crystal	system	functional	remark	result
Si0.5Ge0.5(100)-(2×1), with one Cl on each dimer atom	etch step Cl(g) → Cl (on its neighbour Si), with none of the surface's bonds parted (the first reaction of Cl• near the Si-Si back bond of (*Ge)(*GeCl)(*Si)SiCl), 1.22 nm² cell	r2SCAN+rVV10	its electronic state is in doubt; one random arrangement of the alloy; the etchant has already bound at the start; the saddle may be that of another motion; without the halogen atom's spin-orbit coupling	zero-point energy correction to the transition-state energy, relative to the separated reactants 0.01 eV
amorphous Si₂N₂O with surface concentrations [NH₂] = 1.7 nm⁻², [OH] = 3.4 nm⁻² and [NH] = 3.4 nm⁻²	etch step (*NH)2(*O)Si(OH) + HCl(g) → (*NH)2(*O)SiCl + H2O(g) (HCl replacing OH), site: Si, initial bonds: O 1.62 Å, O 1.66 Å, N 1.70 Å, N 1.73 Å, bond broken: 1.62 Å, cell area: 1.18 nm²	r2SCAN+rVV10	one patch of a glass that a learned potential made; one site of one small amorphous model; the surface is metastable, as it has a lower form	ZPE correction to the transition-state energy relative to the separated reactants 0.13 eV
amorphous Ta3N5	reaction Ta-N + H2S → Ta-SH + H-N of one molecule with one Ta-N bond, at one 2.09 Å bond picked as typical, with the attacked Ta bonded to 5 N, and the leaving N to 4 Ta at angles of 97°, 99° and 148° to the bond	r2SCAN+rVV10	a learned potential made the glass; other bonds change too; the attacked bond doesn't fully break	ZPE correction to the TS energy (relative to the gas-phase molecule and the empty glass) 0.10 eV; ZPE(products) − ZPE(free reactant molecule) − ZPE(empty glass) 0.17 eV
amorphous Si₄₀O₇₀ cell representing SiOₓ at x = 1.75	reaction Si-Si + NH3 → Si-NH2 + H-Si of one molecule with one Si-Si bond, for cleavage of one 2.37 Å bond chosen for its low TS energy, with attack on Si bound to 2 O and 2 Si, the leaving-group Si joined to 3 O and 1 Si at 103°, 112° and 117° to the cleaved bond	r2SCAN+rVV10	the glass is a bond-switching model; other bonds change too	ZPE correction to the TS energy (relative to the gas-phase molecule and the empty glass) -0.05 eV; ZPE(products) − ZPE(free reactant molecule) − ZPE(empty glass) 0.09 eV
amorphous phase of LaAlO₃	reaction Al-O + CH3OH → Al-OCH3 + H-O of one molecule with one Al-O bond, single representative site, bond length 1.75 Å, nearest neighbors 4 O for the attacked Al and 2 Al and 2 La for the leaving O, whose other bonds lie at 85°, 121° and 126° to the breaking bond	r2SCAN+rVV10	a learned potential made the glass; other bonds change too; the attacked bond doesn't fully break; a higher saddle may lie on the way	ZPE correction to the TS energy (relative to the gas-phase molecule and the empty glass) 0.11 eV
Si₂₈B₆P₄O₇₅ glass (a borophosphosilicate with Si, B and P in the atomic proportions 14:3:2)	reaction P-O + HBr → P-Br + H-O of one molecule with one P-O bond, at a representative 1.56 Å P–O bond, attacked P coordinated by 4 O, leaving O by 1 P and 1 Si, P–O–Si angle 138°	r2SCAN+rVV10	the glass is a bond-switching model; rough, as the saddle's unstable mode wasn't resolved	ZPE correction to the TS energy (relative to the gas-phase molecule and the empty glass) 0.10 eV
amorphous phase of TiO₂	reaction Ti-O + H2S → Ti-SH + H-O of one molecule with one Ti-O bond, for cleavage of one 1.88 Å bond selected for a low transition-state energy, where the attacked Ti has 6 O neighbors and the departing O has 3 Ti neighbors, with angles of 94° and 131° to the bond at that O	r2SCAN+rVV10	a learned potential made the glass; other bonds change too; the attacked bond doesn't fully break; includes a lasting rearrangement of the glass; a higher saddle may lie on the way	ZPE correction to the TS energy (relative to the gas-phase molecule and the empty glass) 0.01 eV
amorphous phase of Na₂Si₂O₅	reaction Na-O + H2 → Na-H + H-O of one molecule with one Na-O bond, at one 2.34 Å bond picked for a low transition state and for a low product, with the attacked Na bonded to 4 O, and the leaving O to 1 Si and 3 Na at angles of 101°, 104° and 135° to the bond	r2SCAN+rVV10	a learned potential made the glass; other bonds change too; the attacked bond doesn't fully break	ZPE correction to the TS energy (relative to the gas-phase molecule and the empty glass) 0.15 eV; ZPE(products) − ZPE(free reactant molecule) − ZPE(empty glass) 0.18 eV